First-principles data

Crystal; Case; Functional; Remark; Average Ta 4f binding energy shift without final-state screening, with zero at the mean line in amorphous Ta2O5 at a distance of 3 to 5.5 Å from the metal [eV]; Lowest Ta 4f binding energy shift without final-state screening, with zero at the mean line in amorphous Ta2O5 at a distance of 3 to 5.5 Å from the metal [eV]; Maximum initial-state ΔEB(Ta 4f) relative to the mean EB at 3–5.5 Å from the metal in amorphous Ta2O5 [eV]
TiN(001)/a-Ta2O5/TiN(001) stack; model's 20 Ta atoms bonded to six O in the amorphous Ta2O5 in a stack; PBEsol on r²SCAN geometries; "atoms' shifts narrowly missed their lab check; one small model of the interface; the shift's zero is unsure by a few tenths of an eV"; 0.11; -0.17; 0.62